Simulation summary

Within r2SCAN+rVV10 on rev-vdW-DF2 geometries, an ordered monolayer of the phosphonic acid C8H19O3P (R-PO(OH)2 → RPO3* + H2, R = octyl) on bare Ir(111) (3.93 molecules per nm², 1 per cell) (remark: not checked against measurements; a thicker slab probably binds a little more strongly) is found to have a reaction energy per molecule (from the uncoated surface and the gas, negative if favourable) of -1.69 eV.
An In atom (bonded to 5 O and 1 H; to 5 O without the defect; 2.22 Å from the defect) at interstitial H (charge -1; as H on metal; nearest metals Zn at 1.6 Å, Zn at 1.9 Å, In at 2.2 Å, Zn at 3.0 Å and Zn at 3.1 Å) in amorphous In-Zn oxide (In:Zn = 1:3) was studied in HSE06 on r2SCAN geometries (remark: such values missed their lab check, which had only other elements; a learned potential made the glass; usually not the lowest form at this charge), where its quadrupole coupling C_Q of ¹¹⁵In equals 269 MHz.
Within binary-encounter-Bethe (BEB) theory on G0W0 levels//ωB97X-D3(BJ), gaseous PCl2(OtBu) (name: (tert-butoxy)dichlorophosphine) (remark: not checked against measurements) is found to have an electron-impact ionization rate coefficient (Maxwellian electrons, kT = 2 eV) of 4.1e-16 m³/s, an electron-impact ionization rate coefficient (Maxwellian electrons, kT = 3 eV) of 3.9e-15 m³/s, an electron-impact ionization rate coefficient (Maxwellian electrons, kT = 5 eV) of 2.8e-14 m³/s and an electron-impact ionization rate coefficient (Maxwellian electrons, kT = 10 eV) of 1.5e-13 m³/s.
Within rev-vdW-DF2, Pt/m-HfO₂(1̄11) (single adatom, clean surface) (remark: the same calculation in r2SCAN+rVV10 missed its lab check on barriers; the adatom is metastable, as it's lower once it enters or rearranges the surface) is found to have a hopping diffusion barrier in the easiest direction of 0.738 eV.
The band of the bend of CH bonded to two C and Ru (mixed with the C-C stretch of CH2 bonded to two C; the 4th highest in wavenumber of 7 such; one mode per cell) at the reacting site after the step Ru(chd)(CO)3 → Ru(chd)(CO)2* + CO (chd = 1,3-cyclohexadiene) on β-Si₃N₄(0001) (NH₂: 6.0 nm⁻², NH: 6.0 nm⁻²) (supercell cross-section 1.5 nm²) was studied in r2SCAN+rVV10 (remark: not checked against measurements; the product may have lower forms), where its infrared intensity (per cell, field normal to the surface) equals 0.0 km/mol.
An N atom (in C8H21N2Si; bonded to 2 C and Si, and to Cu of the surface) of reacted SiH2(NEt2)2 (split into C8H21N2Si (on Cu and O) and H (on Cu)) on bare, unpassivated (111) Cu₂O (at a coverage of 0.81/nm²) was studied in r2SCAN+rVV10 (remark: another termination may be more stable; the surface is metastable, as it has a lower form; includes a rearrangement of the slab; other products may be lower), where its bond length N-C equals 1.50 Å, its bond length N-Si equals 1.81 Å, its bond length N-Cu (to the surface) equals 1.96 Å and its height above the adsorbate-free surface's top heavy atom equals 1.4 Å.
Within r2SCAN+rVV10 on r2SCAN geometries, one impact of a neutral 25 eV Ne atom on initially bare Si(100), with buckled dimers (p(2×2)), after adding 13.5 F per nm² (incident along the normal, aimed at a point 0.1 Å from the highest Si atom, on a line that passes 1.30 Å from F 0.8 Å above the top and 1.50 Å from F 0.6 Å above the top, slab at 0 K) (remark: not checked against measurements; one trajectory, not a mean) is found to have a lasting energy change (of the relaxed slab and whatever left it, at rest, over the untouched slab and the free projectile) of 3.39 eV.
a Ga vacancy near the Al₂O₃/In₀.₅Ga₀.₅As(110) interface (in In₀.₅Ga₀.₅As, 9.1 Å off interface 2, lower face (110) of In₀.₅Ga₀.₅As against Al₂O₃, bonded to 4 As) was studied in HISS (remark: one site in one model; the defect moves or rebonds away from this site; the same calculation in HSE06 missed its lab check), where its effective correlation energy U (charge +2) equals -0.65 eV, its effective correlation energy U (charge +1) equals 1.40 eV, its effective correlation energy U (charge 0) equals -0.34 eV and its effective correlation energy U (charge -1) equals -0.33 eV.
the reaction HCN* → CN* + H* on Pt(111) was studied in harmonic transition-state theory on r2SCAN+rVV10//rev-vdW-DF2 (remark: the same calculation in rev-vdW-DF2 missed its lab check on barriers), where its log10 of the forward rate constant in s⁻¹ (200 °C) equals 5.5, its log10 of the forward rate constant in s⁻¹ (300 °C) equals 6.9, its log10 of the forward rate constant in s⁻¹ (400 °C) equals 7.9, its log10 of the backward rate constant in s⁻¹ (300 °C, per site at unit coverages) equals 4.3 and its log10 of the reaction probability per collision from the gas (300 °C) equals 0.0.
cleavage of the Ge–O bond in Ge(OH)₃-OH by H₂O₂ in aqueous solution without breaking the O-O bond of H₂O₂ (extra explicit waters: 3, etchant: 1 M, mechanism: associative) was studied in ωB97M-V/SMD//B3LYP-D4 (remark: this method missed its lab check), where its gas-phase electronic part of the Gibbs energy barrier at 25 °C equals -82.0 kJ/mol, its continuum solvation part of the Gibbs energy barrier at 25 °C equals 69.7 kJ/mol, its zero-point part of the Gibbs energy barrier at 25 °C equals 10.2 kJ/mol and its thermal enthalpy part of the Gibbs energy barrier at 25 °C equals -5.1 kJ/mol.
Within r2SCAN, Cu on Ga's site in wurtzite GaN in P63mc (neutral, 2 unpaired electrons) (remark: rough, as its electronic state depends on the k-points) is found to have a distance from Cu to N (the 2 nearest N) of 1.96 Å, a stretching force constant between Cu and N (the 2 nearest N) of 5.9 eV/Å², a distance from Cu to N (the 3rd to 4th nearest N) of 2.00 Å and a stretching force constant between Cu and N (the 3rd to 4th nearest N) of 3.8 eV/Å².
a shorted thin-film capacitor of wurtzite-structured AlN(0001) with Ti-terminated TiN(111) as top and bottom electrodes (8 cation planes thick, rock-salt TiN strained to fit the film, abrupt single-domain model, with 1/3 N removed for each outermost cation at its top interface, polarized away from the top interface, planes counted from the interface that the polarization points away from) was studied in r2SCAN+rVV10 (remark: not checked against measurements), where its mean cation Bader charge in cation plane 7 equals 2.39 e and its mean cation Bader charge in cation plane 8 equals 1.44 e.
Within r2SCAN+rVV10, the clean Al(100) surface after uptake of 3.1 N atoms/nm² (1.27 nm^2 surface supercell) (remark: a rebuilt layer, which a real surface needn't reach; from a provisional projection) is found to have a mean ICOHP of the intact back bonds to Al before the modification (surface Al bonded to 1 N of the added atoms) of -1.87 eV and a mean ICOHP of the intact back bonds to Al after the modification (surface Al bonded to 1 N of the added atoms) of -1.57 eV.
An O atom (bonded to 2 In and 2 Ga; 2.86 Å from the defect) at interstitial H (charge -1; as H on metal; nearest metals In at 1.8 Å, In at 2.1 Å, Ga at 2.7 Å, In at 3.2 Å and Ga at 3.4 Å) in non-crystalline In-Ga oxide of metal composition In:Ga = 1:1 was studied in r2SCAN (remark: such values missed their lab check; a learned potential made the glass; usually not the lowest form at this charge; includes a lasting rearrangement of the glass; the sign means little, as η is near 1), where its quadrupole coupling C_Q of ¹⁷O equals 2.02 MHz and its field-gradient asymmetry η equals 0.95.
Within DD-PBE0, hydrogen interstitial defect in a-In-Sn-O, In/Sn = 5/1 (E_F at the CBM, referenced to ½H₂) (remark: a learned potential made the glass; the activation energy is too high, to judge by measurements on In-Ga-Zn oxides) is found to have a standard deviation over samples of the lowest formation energy plus long-range migration barrier (charge +1) of 0.07 eV.
Within r2SCAN, a Si dangling bond (backed by three C) near the interface of SiO2 on the polar faces of 4H-SiC (model 3) (0.6 Å into the 4H-SiC from interface 1, the Si face, (0001), of 4H-SiC against SiO2, total charge 0, reaction: Si• + HF → Si-F + H) (remark: one path at one site in one model; not checked against measurements) is found to have a reaction energy from separated reactants to separated products of -0.64 eV.
the cleavage of the Ti–O bond by aqueous OH⁻ in the Ti(OH)₃-OTi(OH)₃ cluster model of TiO₂ (extra explicit H2O: 2, etchant: 1 mol/L, reaction type: hydrolysis) was studied in B3LYP-D4/C-PCM (remark: this method missed its lab check; the metal has fewer neighbors than in many solids, so may react far more easily than its film; the metal may hold too few waters; ωB97M-V's barriers on metals are below measured ones; forms with a further bridge, which can be much lower, were left out), where its Gibbs energy rise at 25 °C (between the two points that set ωB97M-V's barrier) equals 42.2 kJ/mol.
Cu on Ti's site in TiSi in Pnma was studied in r2SCAN (remark: not checked against measurements), where its solution energy (against bulk Cu and bulk Ti) equals 3.11 eV.
Within r2SCAN ΔSCF, the As-As pair (As_Ga–As_Ga) in cubic gallium arsenide (charge +2, atom: Ga with 4 As at 2.42 to 2.50 Å, 4.1 Å from the defect) (remark: such values missed their lab check, which had only other elements; one k-point can split like atoms by about 0.3 eV) is found to have a core-level Ga 2p binding-energy shift (relative to the perfect crystal) of 0.62 eV, an initial-state part of the Ga 2p shift (relative to the perfect crystal) of 0.64 eV and a final-state (screening) part of the Ga 2p shift (relative to the perfect crystal) of -0.02 eV.
an interfacial As-vacancy–2H complex at the Al₂O₃/GaAs(001) interface with As termination (top interface Al₂O₃/GaAs(001) with As termination, no. 1, 0.7 Å on the GaAs side) was studied in r2SCAN (remark: one site in one model; includes a wider rearrangement of the stack; the defect moves or rebonds away from this site; not checked against measurements), where its binding energy (positive if bound) relative to 2 separate atoms of interstitial H 7.3 Å into the GaAs (Fermi level at mid-gap of GaAs) equals 3.71 eV and its binding energy (positive if bound) relative to 2 separate atoms of interstitial H 7.3 Å into the GaAs (Fermi level at the CBM of GaAs) equals 3.61 eV.
CH₂OH* → CHOH* + H* on Al/Cu-terminated η2-CuAl(001) (axes b < c < a) was studied in r2SCAN+rVV10//rev-vdW-DF2 (remark: not checked against measurements), where its reaction energy (each species adsorbed separately) equals 1.04 eV.
Within r2SCAN, an O atom (bonded to 3 In and 1 Ga at 2.04 to 2.24 Å) in non-crystalline In-Ga oxide of metal composition In:Ga = 3:1 (defect-free, melt-quenched sample 6) (remark: such values missed their lab check; a learned potential made the glass) is found to have a quadrupole coupling C_Q of ¹⁷O of -2.55 MHz and a field-gradient asymmetry η of 0.85.
A B dopant on an As site in cubic Al₈SbAs₇ in F4̄3m (ordered compound, not a random alloy, Wyckoff site 4b, 4 × Al at d_avg = 2.48 Å) was studied in r2SCAN with HSE06 band edges (remark: a further charge may be stable), where its highest stable charge equals -1 e and its lowest stable charge equals -2 e.
gaseous InMe2(NH3) (name: amminedimethylindium) was studied in binary-encounter-Bethe (BEB) theory on G0W0 levels//ωB97X-D3(BJ) (remark: this method missed its lab check), where its peak total electron-impact ionization cross section equals 15.6 Å².